Simulation summary

Task: estimate the r2SCAN result for cubic Be$_{3}$ZnSe$_{4}$ [P$\bar{4}$3m].
Answer: compression modulus 76 GPa

Q: What does r2SCAN give for MgAgAu [Cmcm]?
A: The number of 4d electrons per silver atom in filled states is 9.9, the band center ε_4d − E$_{F}$ of occupied Ag states is -5.07 eV, the number of 5d electrons per gold atom in filled states is 9.8 and the band center ε_5d − E$_{F}$ of occupied Au states is -4.96 eV.

Q: What does HSE06 give for monoclinic Ti$_{2}$LaSrO$_{6}$ [Pc]?
A: The maximum absolute local magnetic moment on Ti (atomic-sphere integration) is 0.61 Bohr magnetons.

Task: estimate the r²SCAN+rVV10 result for monoclinic ZrCu$_{2}$Se$_{3}$ [P2$_{1}$/m].
Answer: in-plane effective electron mass m*$_{e}$,∥ 0.53 m_e, electron density-of-states effective mass 1.6 m_e, N$_{C}$ (300 K) 4.9e+19 cm^-3, CB1–CB2 separation 0.08 eV, hole mass 0.93 m_e and hole effective mass parallel to the layers 0.63 m_e

Task: estimate the r²SCAN+U result for La2ZnCrO6 [P-1].
Answer: electron effective mass 5.00 m_e

Task: estimate the r2SCAN result for monoclinic V$_{2}$Mg$_{2}$CuO$_{8}$ [P2$_{1}$/c].
Answer: B/G 1.98, longitudinal elastic wave velocity (v$_{l}$) 7.01 km/s, v$_{t}$ 3.86 km/s, Debye-averaged speed of sound 4.30 km/s, characteristic Debye temperature Θ 575 K and κ$_{L}$,min 1.7 W/m·K

Q: What does r2SCAN give for hexagonal Sn$_{3}$Sc$_{5}$P [P6$_{3}$/mcm]?
A: The number of 3d electrons per scandium atom in filled states is 1.9, the band center ε_3d − E$_{F}$ of occupied Sc states is -1.85 eV, the number of 5s electrons per tin atom in filled states is 1.4, the band center ε_5s − E$_{F}$ of occupied Sn states is -7.58 eV, the number of 5p electrons per tin atom in filled states is 3.3 and the band center ε_5p − E$_{F}$ of occupied Sn states is -2.28 eV.

Task: estimate the r2SCAN result for rhombohedral Sn$_{2}$GaPd$_{4}$Sr [R$\bar{3}$m].
Answer: N(E$_{F}$) 0.42 per eV per atom

Task: estimate the r2SCAN result for Ag4SeF [P21/m].
Answer: 450 nm reflectance 30 %, 550 nm reflectance 31 %, 633 nm reflectance 33 % and 650 nm reflectance 33 %

Q: What does r2SCAN give for TiTa6W2 [C2/m]?
A: The interband part of Im ε(ω) at a photon energy of 0.5 eV is 104, the interband part of Im ε(ω) at a photon energy of 0.75 eV is 52, the interband part of Im ε(ω) at a photon energy of 1 eV is 39, the interband part of Im ε(ω) at a photon energy of 1.25 eV is 28, the interband part of Im ε(ω) at a photon energy of 1.5 eV is 17 and the interband part of Im ε(ω) at a photon energy of 2 eV is 14.

Q: What does r2SCAN give for hexagonal NaRbTeO$_{4}$ [P6$_{3}$]?
A: The average volume per atom is 21.2 Å³ per atom.

Task: estimate the r²SCAN+U result for ZnMnTi2O6 [R3].
Answer: number of 2p electrons per oxygen atom in filled states 5.0 and centre of gravity of the occupied O 2p states with respect to the top of the valence band -3.60 eV

Q: What does r2SCAN give for HfTiSnC [P-6m2]?
A: The number of 5d electrons per hafnium atom in filled states is 3.1, the number of 3d electrons per titanium atom in filled states is 2.8, the band center ε_3d − E$_{F}$ of occupied Ti states is -2.57 eV, the number of 5s electrons per tin atom in filled states is 1.4, the band center ε_5s − E$_{F}$ of occupied Sn states is -7.84 eV and the number of 5p electrons per tin atom in filled states is 2.8.

Q: What does r2SCAN give for CaZn11Ge [C2/m]?
A: The shortest Zn–Zn distance is 2.52 angstrom, the shortest Zn–Ge distance is 2.62 angstrom and the shortest Ca–Zn distance is 3.16 angstrom.

Q: What does r²SCAN+U give for monoclinic PuRb$_{3}$F$_{7}$ [Cm]?
A: The shortest Pu–F distance is 2.22 angstrom and the shortest Rb–F distance is 2.75 angstrom.

Task: estimate the r²SCAN+rVV10 result for rhombohedral In$_{2}$TbRbI$_{6}$ [R3].
Answer: mean Bader basin volume V$_{Bader}$ of Rb 29.5 Å3, mean Bader basin volume V$_{Bader}$ of Tb 18.0 Å3, mean Bader basin volume V$_{Bader}$ of In 33.4 Å3 and mean Bader basin volume V$_{Bader}$ of I 53.9 Å3

Q: What does r2SCAN give for rhombohedral AuPd$_{3}$As$_{8}$ [R$\bar{3}$]?
A: The CIELAB lightness L* is 81, the colour parameter a* is 0.00, the yellowness (b*) is 0.00 and the CIE 1976 a,b chroma is 1.

Task: estimate the r2SCAN result for orthorhombic In$_{2}$LaSr$_{3}$ [Pmc2$_{1}$].
Answer: avg. Bader charge (Sr) 1.19 e, avg. Bader charge (La) 1.00 e and avg. Bader charge (In) -2.28 e

Task: estimate the r²SCAN+U result for monoclinic Mn$_{4}$LaSr$_{3}$O$_{10}$ [Pm].
Answer: elastic modulus c$_{44}$ 76.1 GPa, elastic modulus c$_{55}$ 74.0 GPa, elastic modulus c$_{66}$ 86.0 GPa, elastic modulus c$_{15}$ 0.0 GPa, elastic modulus c$_{25}$ 2.4 GPa and elastic modulus c$_{35}$ -0.7 GPa

Q: What does r²SCAN+rVV10 give for orthorhombic Ba$_{3}$K$_{2}$Br$_{8}$ [Cmmm]?
A: The electron effective mass is 3.70 m_e.

Task: estimate the r2SCAN result for tetragonal Ga$_{3}$Ni$_{12}$Mn [P4/mmm].
Answer: average volume per atom 11.1 Å³ per atom

Task: estimate the r²SCAN+U result for triclinic Ir$_{3}$CuBa$_{2}$O$_{12}$ [P$\bar{1}$].
Answer: N(E$_{F}$) 0.31 per eV per atom

Q: What does r²SCAN+rVV10 give for monoclinic IrSnSe$_{3}$ [P2$_{1}$/m]?
A: The mean Bader basin volume V$_{Bader}$ of Sn is 20.8 Å3, the mean Bader basin volume V$_{Bader}$ of Ir is 17.6 Å3 and the mean Bader basin volume V$_{Bader}$ of Se is 25.5 Å3.

Q: What does r²SCAN+rVV10 give for Ba2GaSe4 [P21/c]?
A: The electron effective mass is 0.72 m_e.